- monoclinic (P21/c) Hf0.5Zr0.5O2 with Fe on 12.5% of the cation sites and compensating vacancies on 3.12% of the O sites, stress-free, one quasi-random Hf14Zr14Fe4O62 cell: r²SCAN+rVV10 calculated density 7.533 g cm⁻³, effective IR-active phonon frequency 341 cm^-1
- Ta2N in #164, randomly placed Ti atoms on Ta sites, 3.0 per 100 lattice sites, or 5% of the Ta sites: PBEsol theoretical density 15.3 g cm⁻³, relative volume difference from the pristine crystal with the same number of sites (uncertain by 0.5 percentage points or more) -0.5 %
- OsAl in Pm-3m, randomly placed Os vacancies, 6.1 per 100 lattice sites, or 12% of the Os sites: PBEsol theoretical density 12.1 g cm⁻³, relative volume difference from the pristine crystal with the same number of sites (uncertain by 0.5 percentage points or more) -1.1 %
- tetragonal HfO2 in P42/nmc with Gd at 12.5% and Ge at 6.25% of the cation sites and O vacancies at 3.12% of the O sites for charge neutrality, stress-free, one quasi-random Hf26Gd4Ge2O62 cell: r²SCAN+rVV10 (remark: the tetragonal cell is distorted, and is tetragonal only on average) calculated density 9.943 g cm⁻³, effective IR-active phonon frequency 232 cm^-1
- solid Ir(C5H7O3)3 (C5H7O3 has SMILES COC(=O)C=C(C)[O-]), molecular crystal, space group P-1, 2 formula units per primitive cell, hypothetical packing copied from the Al analogue: rev-vdW-DF2 crystal density 1.973 g cm⁻³
- Hf41Si11N48, amorphous phase, without spin: RPBE on rescaled r²SCAN cells (remark: not checked against measurements; a learned potential made the glass) ρm 9.56 g cm⁻³
- solid-phase Si2I6, molecular crystal, space group R-3, 1 formula unit per primitive cell: rev-vdW-DF2 crystal density 4.144 g cm⁻³, lattice constant a 7.172 Å, lattice constant c 22.063 Å, lowest optical phonon frequency at q = 0 28 cm^-1
- monoclinic (P21/c) Hf0.5Zr0.5O2, clamped to the polar phase's (101) plane at -3% biaxial strain, in its own lowest orientation, one quasi-random Hf16Zr16O64 cell: r²SCAN+rVV10 (remark: the monoclinic phase is strongly distorted) calculated density 8.011 g cm⁻³, effective IR-active phonon frequency 297 cm^-1
- polar Pca2₁ phase of Hf0.5Zr0.5O2 with 6.25 cat.% Al and compensating vacancies on 1.56% of O sites, (111) film at -1% biaxial strain, one quasi-random Hf15Zr15Al2O63 cell: r²SCAN+rVV10 calculated density 8.059 g cm⁻³, effective IR-active phonon frequency 284 cm^-1
- amorphous Rh65C35, melt-quenched: PBEsol (remark: some light atoms bonded to each other; a learned potential made the glass) mass per unit volume 9.96 g cm⁻³
- solid In(C6H14NS)2Cl (C6H14NS has SMILES CN(C)CC(C)(C)[S-]), molecular crystal, space group P212121, 4 formula units per primitive cell: rev-vdW-DF2 crystal density 1.556 g cm⁻³, minimum lattice parameter, min(a, b, c) 10.587 angstrom, second-shortest cell length 11.033 angstrom, maximum cell length 15.157 angstrom
- solid Ga(C11H24N3)3 (C11H24N3 has SMILES CCN(CC)C(=NC(C)C)[N-]C(C)C), molecular crystal, space group C2/c, 2 formula units per primitive cell, hypothetical packing copied from the In analogue: rev-vdW-DF2 crystal density 1.139 g cm⁻³, cell edge length parallel to the unique axis 12.412 angstrom
- solid Hf(C5H5)2(CH3Se)2 (CH3Se has SMILES C[Se-]), molecular crystal, space group P41212, 4 formula units per primitive cell: rev-vdW-DF2 crystal density 2.517 g cm⁻³, lattice constant a 9.494 Å, lattice constant c 14.544 Å, lowest optical phonon frequency at q = 0 14 cm^-1
- YAl in #63, antisite disorder, long-range order parameter 0.00, where 1 is ordered and 0 random: PBEsol (remark: even the perfect host changes shape in PBEsol, so it may not keep this structure; the lattice partly rebuilt itself on relaxing; a cell changed shape, which a film might not allow) theoretical density 4.03 g cm⁻³, relative volume difference from the pristine crystal with the same number of sites (uncertain by 0.5 percentage points or more) -3.2 %
- amorphous WSi2: r2SCAN (remark: not checked against measurements; a learned potential made the glass) density 9.02 g/cm³, rough bulk modulus 180 GPa
- Hf0.5Zr0.5O2:Ba (6.25 cat%) in the monoclinic P21/c phase with compensating V_O on 3.12% of sites, clamped to the polar phase's (111) plane at +2% biaxial strain, in its own lowest orientation, one quasi-random Hf15Zr15Ba2O62 cell: r²SCAN+rVV10 calculated density 8.058 g cm⁻³, effective IR-active phonon frequency 328 cm^-1
- monoclinic (P21/c) ZrO2 with In on 12.5% of the cation sites and compensating vacancies on 3.12% of the O sites, stress-free, one quasi-random Zr28In4O62 cell: r²SCAN+rVV10 calculated density 5.872 g cm⁻³, effective IR-active phonon frequency 344 cm^-1
- wurtzite GaN with La on 4.17% of the cation sites, stress-free, one quasi-random Ga46La2N48 cell: r²SCAN+rVV10 calculated density 6.177 g cm⁻³, ω_eff,⊥ of the polar phonons (⊥ c) 527 cm^-1, effective polar phonon frequency (∥ c) 505 cm^-1
- polar Pca2₁ phase of HfO2 with 12.5 cat.% La and compensating vacancies on 3.12% of O sites, (111) film at 0% biaxial strain, one quasi-random Hf28La4O62 cell: r²SCAN+rVV10 calculated density 9.841 g cm⁻³, effective IR-active phonon frequency 278 cm^-1
- RhAl in Pm-3m, randomly placed interstitial H atoms, 2.8 per 100 lattice sites: PBEsol theoretical density 8.13 g cm⁻³, relative volume difference from the pristine crystal with the same number of sites (uncertain by 0.5 percentage points or more) 1.2 %
- TaC in #225, randomly placed Si atoms on Ta sites, 5.8 per 100 lattice sites, or 12% of the Ta sites: PBEsol theoretical density 13.5 g cm⁻³, relative volume difference from the pristine crystal with the same number of sites (uncertain by 0.5 percentage points or more) -1.9 %
- solid Al2(tmeda)(Me)6, molecular crystal, space group P21/c, 2 formula units per primitive cell: rev-vdW-DF2 crystal density 0.999 g cm⁻³, cell edge length parallel to the unique axis 7.323 angstrom, lowest optical phonon frequency at q = 0 29 cm^-1
- wurtzite AlN doped with Sc (25% of all cation sites), with the dopants filling adjacent c-planes in sequence, stress-free, Al36Sc12N48 cell: r²SCAN+rVV10 calculated density 3.338 g cm⁻³, ω_eff,⊥ of the polar phonons (⊥ c) 618 cm^-1, effective polar phonon frequency (∥ c) 575 cm^-1
- Al3Ti in I4/mmm, randomly placed Al vacancies, D022 structure, 6.2 per 100 lattice sites, or 8% of the Al sites: PBEsol theoretical density 3.30 g cm⁻³, relative volume difference from the pristine crystal with the same number of sites (uncertain by 0.5 percentage points or more) -1.3 %
- polar Pca2₁ phase of Hf0.5Zr0.5O2 with 3.12 cat.% Ca and compensating vacancies on 1.56% of O sites, (001) film at 0% biaxial strain, one quasi-random Zr16Hf15CaO63 cell: r²SCAN+rVV10 calculated density 7.988 g cm⁻³, effective IR-active phonon frequency 304 cm^-1
- AlN (wurtzite), Mg content 25% and Ta content 12.5% of cation sites, (0001) film at -3% biaxial strain, one quasi-random Al30Mg12Ta6N48 cell: r²SCAN+rVV10 calculated density 4.526 g cm⁻³, ω_eff,⊥ of the polar phonons (⊥ c) 639 cm^-1, effective polar phonon frequency (∥ c) 582 cm^-1
- HfAl in Cmcm, randomly placed Al vacancies, 6.2 per 100 lattice sites, or 12% of the Al sites: PBEsol theoretical density 9.26 g cm⁻³, relative volume difference from the pristine crystal with the same number of sites (uncertain by 0.5 percentage points or more) -1.9 %
- RuAl in Pm-3m, randomly placed interstitial O atoms, 11.8 per 100 lattice sites: PBEsol theoretical density 7.70 g cm⁻³, relative volume difference from the pristine crystal with the same number of sites (uncertain by 0.5 percentage points or more) 7.8 %
- P21/c phase of Hf0.25Zr0.75O2, stress-free, one quasi-random Zr24Hf8O64 cell: r²SCAN+rVV10 calculated density 6.915 g cm⁻³, effective IR-active phonon frequency 349 cm^-1
- wz-Al0.75Sc0.25N with Hf and compensating vacancies on 6.25% and 2.08% of the cation lattice sites, respectively, (0001) film at 0% biaxial strain, one quasi-random Al32Sc12Hf3N48 cell: r²SCAN+rVV10 calculated density 3.952 g cm⁻³, ω_eff,⊥ of the polar phonons (⊥ c) 611 cm^-1, effective polar phonon frequency (∥ c) 449 cm^-1
- Ti in #194, randomly placed interstitial N atoms, 12.0 per 100 lattice sites: PBEsol theoretical density 4.78 g cm⁻³, relative volume difference from the pristine crystal with the same number of sites (uncertain by 0.5 percentage points or more) 3.0 %
- Y-doped wurtzite AlN with Y on 16.7% of cation sites, (0001) film at -3% biaxial strain, one quasi-random Al40Y8N48 cell: r²SCAN+rVV10 calculated density 3.873 g cm⁻³, ω_eff,⊥ of the polar phonons (⊥ c) 624 cm^-1, effective polar phonon frequency (∥ c) 563 cm^-1